When the band of the W-O stretch of O bonded to Ga and W (mixed with the Ga-O stretch of O bonded to Ga and W; one mode per cell) at the reacting site after the step O-WF5* + H2O → O-WF4(OH)* + HF (earlier: WF6 binds at O-H and loses F as HF) on a-InGaZnO₄ surface at a coverage of 6.9 OH/nm² (slab model with a cell area of 1.2 nm²) is calculated with rev-vdW-DF2 (remark: not checked against measurements; one small patch, and a learned potential made the glass; the product may have lower forms), the out-of-plane IR intensity per cell is 30 km/mol.

We ran DFT-PBEsol on the band of the bend of OH bonded to two Hf (the 3rd highest in wavenumber of 3 such; one mode per cell) at the reacting site after the step O-H* + HfBr4 → O-HfBr3* + HBr on hydroxylated monoclinic HfO2(-111), with 2.3 terminal OH and 2.3 bridging OH per nm² (1.3 nm² cell) (remark: not checked against measurements; the product may have lower forms) and found that its out-of-plane IR intensity per cell is 67 km/mol.

When the band of the torsion of OH bonded to Si (mixed with the motion of the slab's own bonds; the highest in wavenumber of 3 such; one mode per cell) at the reacting site after the step Si-O-H* + HfCl4 → Si-O-HfCl3* + HCl (earlier: SiCl4 binds at O-H and loses Cl as HCl, then H2O replaces the grafted group's Cl with OH, releasing HCl (three times)) on α-cristobalite SiO2(101) with 4.9 single silanols per nm² (1.6 nm² cell) is calculated with r2SCAN+rVV10 (remark: not checked against measurements; the product may have lower forms; less sure, as it couples to atoms that were held), the out-of-plane IR intensity per cell is 26 km/mol.

When the band of the rock of CH3 bonded to three Mo (the higher in wavenumber of 2 such; one mode per cell) at the reacting site after the step Pt(MeCp)Me3 → Pt(MeCp)Me2* + Me* on bare Mo(110) (1.1 nm² cell) is calculated with rev-vdW-DF2 (remark: not checked against measurements; other bonds also changed, which the equation doesn't show; the product may have lower forms), the out-of-plane IR intensity per cell is 0.5 km/mol.

When the band of the antisymmetric C-H stretch of CH3 bonded to C (2 modes per cell) at the reacting site before the step Et* + H* → C2H6 (earlier: C2H6 dissociates at a bond to H) on clean Ru(0001) (slab model with a cell area of 1.0 nm²) is calculated with DFT-PBEsol (remark: not checked against measurements), the out-of-plane IR intensity per cell is 2.0 km/mol.

We ran rev-vdW-DF2 on the band of the symmetric N-C stretch of CH3 bonded to N (3 modes per cell) at the reacting site after the step Ge-H* + Hf(NMe2)4 → Ge-Hf(NMe2)3* + HNMe2 on Ge(100)-(2×1), with one H on each dimer atom (1.3 nm² cell) (remark: not checked against measurements; the product may have lower forms) and found that its out-of-plane IR intensity per cell is 17 km/mol.

We ran rev-vdW-DF2 on the band of the Ta-Cl stretch of Cl bonded to Ta (one mode per cell) at the reacting site after the step TaCl5 → TaCl4* + Cl* on clean Ir(111) (slab model with a cell area of 1.0 nm²) (remark: not checked against measurements; the product may have lower forms) and found that its out-of-plane IR intensity per cell is 19 km/mol.

When the band of the O-H stretch of OH bonded to two Al (the higher in wavenumber of 2 such; 3 modes per cell) at the reacting site before the step O-H* + Si(nPr)Cl3 → O-Si(nPr)Cl2* + HCl on hydroxylated (0001) surface of α-Al₂O₃ at a bridging OH coverage of 15.3 nm⁻² (slab model with a cell area of 1.4 nm²) is calculated with rev-vdW-DF2 (remark: not checked against measurements), the out-of-plane IR intensity per cell is 30 km/mol.

We ran rev-vdW-DF2 on the band of the O-H stretch of hydrogen-bonded OH bonded to two Zr (one mode per cell) at the reacting site before the step O-H* + O-HfCl3* → (O)2HfCl2* + HCl (earlier: HfCl4 binds at O-H and loses Cl as HCl) on hydroxyl-covered monoclinic ZrO₂(1̄11) with 4.5 bridged OH groups per nm² (slab model with a cell area of 1.3 nm²) (remark: not checked against measurements) and found that its out-of-plane IR intensity per cell is 51 km/mol.

We ran DFT-PBEsol on the band of the antisymmetric N-H stretch of NH2 bonded to Hf (the lower in wavenumber of 2 such; one mode per cell) at the reacting site after the step N-HfCl2(NH2)* + NH3 → N-HfCl(NH2)2* + HCl (earlier: HfCl4 binds at N-H and loses Cl as HCl, then NH3 replaces the grafted group's Cl with NH2, releasing HCl) on (0001) surface of β-Si₃N₄ bearing 6.0 NH₂ and 6.0 NH per square nanometer (slab model with a cell area of 1.5 nm²) (remark: not checked against measurements; the product may have lower forms) and found that its out-of-plane IR intensity per cell is 0.0 km/mol.

When the band of the N-C stretch of CH2 bonded to C and N (mixed with the C-C stretch of CH3 bonded to C; wag of NH2 bonded to Hf and Si; the lower in wavenumber of 2 such; one mode per cell) at the reacting site after the step N-H* + Hf(NEtMe)4 → N-Hf(NEtMe)3* + HNEtMe on 2×1-reconstructed (100) face of silicon with each row consisting of identically oriented NH₂–Si–Si–H dimers (slab model with a cell area of 1.2 nm²) is calculated with DFT-PBEsol (remark: not checked against measurements; the product may have lower forms), the out-of-plane IR intensity per cell is 10 km/mol.

When the band of the antisymmetric deformation of CH3 bonded to Si (6 modes per cell) at the reacting site after the step SiMe3Cl → SiMe3* + Cl* on bare TiN(100) (1.2 nm² cell) is calculated with r2SCAN+rVV10 (remark: not checked against measurements; the product may have lower forms), the out-of-plane IR intensity per cell is 4.4 km/mol.